{"compound": "trigonal Y2BaSe3", "space_group": "P-3m1, #164", "method": "GGA-PBEsol", "density [g/cm³]": 5.846, "mean distance to the nearest neighbour [Å]": 2.922, "lattice constant a [Å]": 4.145, "lattice constant c [Å]": 10.54, "mean distance from the Y site to its 6 nearest neighbours [Å]": 2.870}
{"compound": "trigonal InB3P3As", "space_group": "P3m1, #156", "method": "HSE", "remark": "doubtful: the cell is unstable against strain in DFT", "elastic constant C11 [GPa]": 242.1, "elastic constant C12 [GPa]": 65.79, "elastic constant C13 [GPa]": 11.15, "elastic constant C33 [GPa]": 82.14, "elastic constant C44 [GPa]": -22.88}